DFT results

When Sr2PdGe2 (strontium palladium germanide) in C2/m is calculated with DFT (LDA) (remark: doubtful: it includes the strain energy of another functional's geometry), the ΔH_f is -0.76 eV atom⁻¹.
We ran optPBE-vdW on Cd4HgO5 (cadmium mercury oxide) in C2/m (remark: doubtful: it includes the strain energy of another functional's geometry) and found that its ΔH_f is -0.99 eV atom⁻¹.
When Co substituting for Fe (next to 8 Fe) in Fe3Al in Fm-3m (1 in 24) is calculated with PBEsol+DMFT, the maximum dynamically screened moment of a d shell in the paramagnetic state is 2.299 μB and the largest instantaneous d-electron local moment is 2.600 μB.
When Pd substituting for Ag (next to 9 Ag and 3 Au) in Au-Ag compound AuAg5 in P-62m (1 of 30 replaced) is calculated with PET-OMat-S (machine-learned potential), the substitutional energy is -0.20 eV.
We ran DFT (LDA) on Rh substituting for Ir (next to 12 Ir) in Ir-Cu compound Ir3Cu in P4/mmm (doped with 8.33% rhodium) and found that its near-Fermi-level density of states (DOS, window half-width ≈ 0.4 eV) is 0.867 states/eV per atom.
We ran HISS on a (100) surface slab of Th2NSbO (~10 Å thick) and found that its theoretical E_g is 0.00 eV.
We ran PBEsol+DMFT on Ti2CoNi2Si4 (titanium cobalt nickel silicide) in P3m1 and found that its maximum dynamically screened moment of a d shell in the paramagnetic state is 0.066 μB, its largest instantaneous d-electron local moment is 1.607 μB and its effective mass enhancement is 1.129.
We ran r²SCANh on Ca3PClBr2 in P4/mmm and found that its theoretical E_g is 2.61 eV.